Calculated properties

crystal  space group  method  result
NiCoZr$_{3}$  C2/m  DFT (r2SCAN)  real part ε$_{1}$ of the complex permittivity for 633 nm light -5.6; imaginary relative permittivity (2nk) at 633 nm 23
ZnAg$_{2}$RbF$_{5}$  Immm  DFT (r2SCAN)  number of electrons in occupied 4p states per Rb atom 6.0; normalized first moment of the occupied Rb 4p projected density of states about the VBM -9.00 eV; number of electrons in occupied 4d states per Ag atom 10; normalized first moment of the occupied Ag 4d projected density of states about the VBM -0.87 eV; number of electrons in occupied 3d states per Zn atom 10; normalized first moment of the occupied Zn 3d projected density of states about the VBM -4.06 eV
K3SbO4  P2/c  r2SCAN with spin–orbit coupling  VB spin splitting 0.00 meV; valence-band spin-splitting strength α$_{v}$ 0.00 eV Å; energy separation of the spin-split conduction bands 0.00 meV; spin-splitting coefficient α$_{CB}$ 0.00 eV Å
VSn$_{2}$BaF$_{8}$  P$\bar{1}$  r2SCAN+U  asymptotic Curie temperature 0.32 K
C$_{30}$H$_{28}$N$_{2}$O$_{14}$Zn$_{3}$  P$\bar{1}$  r2SCAN+rVV10  shortest H–O distance 0.98 angstrom; shortest H–C distance 1.08 angstrom; shortest C–O distance 1.26 angstrom; shortest N–C distance 1.35 angstrom; minimum C–C interatomic distance 1.37 angstrom; shortest Zn–O distance 1.98 angstrom
SnLa$_{2}$F$_{8}$  C2/m  DFT (r2SCAN)  conduction-band effective mass along b 2.8 m0; electron effective mass at 4° from [10$\bar{1}$] 3.5 m0; electron effective mass m$_{e}$* at 22° from the (001) normal 8.8 m0
Pr$_{5}$Si$_{2}$O$_{17}$Se$_{3}$F  P$\bar{1}$  DFT (r2SCAN)  E$_{form}$ -2.80 eV atom⁻¹
OsUCd$_{2}$O$_{8}$  Cmmm  DFT (r2SCAN)  hole effective mass along c 1.7 m0; hole effective mass along b 2.4 m0; a-axis hole effective mass 2.7 m0
AuLa$_{2}$RbS$_{4}$  Cmcm  r2SCAN+rVV10  normalized first moment of the occupied Au 5d projected density of states about the VBM -3.53 eV; number of electrons in occupied 3p states per S atom 4.8; normalized first moment of the occupied S 3p projected density of states about the VBM -2.32 eV
CaSc5Se6  C2/m  DFT (r2SCAN)  σ$_{abs}$/V for a small spherical nanoparticle in water at λ = 400–700 nm 27 μm²/μm³; σ$_{abs}$/V for a small spherical nanoparticle in water at λ = 700–1350 nm 18 μm²/μm³
In$_{2}$Cs$_{3}$I$_{7}$  I4/mmm  r2SCAN+rVV10  average QTAIM charge of Cs 0.85 e; average QTAIM charge of In 0.91 e; average QTAIM charge of I -0.62 e
Sr2Pd3ZnGe4  P-4m2  DFT (r2SCAN)  number of electrons in occupied 4d states per Pd atom 9.3; centroid of the occupied Pd 4d PDOS (E$_{F}$ = 0) -3.50 eV; number of electrons in occupied 3d states per Zn atom 10; centroid of the occupied Zn 3d PDOS (E$_{F}$ = 0) -7.45 eV; number of electrons in occupied 4s states per Ge atom 1.6; centroid of the occupied Ge 4s PDOS (E$_{F}$ = 0) -8.57 eV